Simulation summary

When NbO6Si2 (P-31m, No. 162) (under uniaxial strain of +1.5% in the [0001] direction) is calculated with BLYP, the density of states within about 0.2 eV of the Fermi level is 0.648 states/eV per atom. When CaMg3La2Ir4 (C222) is calculated with SCAN, the density of states within about 0.2 eV of the Fermi level is 0.410 states/eV per atom. We ran revTPSS on Ti3N2 (R-3c) and found that its density of states within about 0.2 eV of the Fermi level is 0.421 states/eV per atom. When Hf5MoRu4 (P4/mmm, No. 123) is calculated with HISS, the density of states within about 0.2 eV of the Fermi level is 0.370 states/eV per atom. When IrMnO4 (P2/m, No. 10) is calculated with rVV10, the density of states within about 0.2 eV of the Fermi level is 0.477 states/eV per atom, the spin polarisation near the Fermi level is 45.05 % and the largest spin moment on one atom is 2.624 μB. When CGe7Si2 (R3m, No. 160) (at a pressure of 6 GPa) is calculated with GFN1-xTB (tight binding), the density of states within about 0.2 eV of the Fermi level is 0.098 states/eV per atom. We ran revTPSS on CoMoSi (F-43m, No. 216) and found that its density of states within about 0.2 eV of the Fermi level is 1.238 states/eV per atom, its mean Fermi velocity is 1.904 10⁵ m/s, its spin polarisation near the Fermi level is 50.26 % and its largest spin moment on one atom is 0.418 μB. We ran PBEsol on CaMnP2W (I-4m2, No. 119) (under uniaxial strain of +2% in the [100] direction) and found that its density of states within about 0.2 eV of the Fermi level is 0.651 states/eV per atom, its spin polarisation near the Fermi level is -2.92 %, its largest spin moment on one atom is 2.315 μB, its energy relative to the unstrained cell is 2.185 meV/atom and its uniaxial stress, positive in tension is 2.318 GPa. When Ba2CoOsO6 (Fm-3m) is calculated with BEEF-vdW (remark: not the ground state), the density of states within about 0.2 eV of the Fermi level is 0.941 states/eV per atom, the spin polarisation near the Fermi level is 18.08 % and the largest spin moment on one atom is 2.579 μB. We ran rev-vdW-DF2 on C2Sc3Y3 (C2/m, No. 12) (C2/m atomic arrangement with 61% mixed pairs) and found that its density of states within about 0.2 eV of the Fermi level is 1.252 states/eV per atom. When NiPdPt2Sc4 (R-3m, No. 166) (at a pressure of 8 GPa) is calculated with mBEEF, the density of states within about 0.2 eV of the Fermi level is 0.579 states/eV per atom. When CuSb2Sn (I-42d, No. 122) (-1.5% (001) biaxial strain) is calculated with r2SCAN, the density of states within about 0.2 eV of the Fermi level is 0.502 states/eV per atom, the energy relative to the unstrained cell is 1.572 meV/atom and the mean in-plane stress, positive in tension is -0.581 GPa.